First-principles data

According to r2SCAN-D4//ωB97X-D3(BJ), the SiHBr⁺ + H + 2e⁻ channel in electron ionization of gaseous SiH2Br (remark: not checked against measurements) has a minimum energy thermochemically required for the reaction at 0 K of 11.49 eV.